DFT results

rev-vdW-DF2 on r2SCAN+rVV10 geometries run on single Zr adatom on a free-standing pristine 1H-MoS2 monolayer (remark: not checked against measurements; a trap on the path costs more to leave) finished: barrier to pass through the sheet from where it lands = 2.68 eV
ωB97M(2)//PBE0-D3(BJ) run on the gas-phase reaction SnMe3Et → SnHMe3 + C2H4 (remark: not checked against measurements) finished: activation enthalpy at 298 K (one step) = 336.3 kJ/mol
r2SCAN (VASP) run on SiC (space group P63mc), Ge on Si's site at the double Shockley stacking fault (6,2) on (0001), 4H polytype, Zhdanov numbers counted towards the Si face, charge 0 finished: relaxation volume (far from the fault) = 3.0 Å³
r2SCAN meta-GGA run on wurtzite aluminum nitride (space group P63mc), interstitial nitrogen adjacent to hydrogen at an interstitial site (N(i)–H(i)), charge 0, C1 symmetry, local vibrational mode: the highest of 4, mainly a stretch of N-H finished: share of the mode's kinetic energy (on the defect's H) = 0.94, share of the mode's kinetic energy (on the defect's N) = 0.06, angle of the motion from the c axis (for the defect's H) = 85 degrees